crystal & symmetry & case & measured & theory & remark & result \\
\hline
MnMoN2 & P63/mmc & - & - & DFT-HSE06 & - & magnetic moment per atom 0.78 μ_B/atom \\
InGaSeTe & P-3m1, trigonal & biaxially strained by +1% in the (0001) plane & - & PBE+D3(BJ) & without LO-TO splitting & top zone-centre optical mode 244 cm⁻¹ \\
GaSb & Immm, orthorhombic & - & GaSb (F-43m): bulk modulus 56.43 GPa & DFT-PBE & - & bulk modulus B_0 53 GPa \\
TaIrCoAl & P4mm, tetragonal & - & - & DFT-PBE & - & formation energy from the elements -0.60 eV atom⁻¹ \\
LaSbN2Cl2 & Pmm2, orthorhombic & - & - & PBE+D3(BJ) & doubtful: the average over energy may be far from the value at the Fermi level itself, and can even change the other way & average DOS within approximately ±0.2 eV of the Fermi level 0.233 states/eV per atom \\
PbZnO2 & P3m1, trigonal & at p = 0.5 GPa & - & DFT-PBE & - & elastic stiffness c11 122.6 GPa; elastic stiffness c12 58.16 GPa; elastic stiffness c13 47.75 GPa; elastic stiffness c33 107.1 GPa; elastic stiffness c44 -15.67 GPa \\
GeSi3O8 & P3 & -0.8% uniaxial strain along [0001] & - & DFT (LDA) & - & reciprocal of the direction-averaged inverse hole effective mass 1.777 m_e \\
Mo4AlS8 & F-43m, cubic & - & - & rev-vdW-DF2 & doubtful: it includes the strain energy of another functional's geometry & formation energy from the elements -1.01 eV atom⁻¹ \\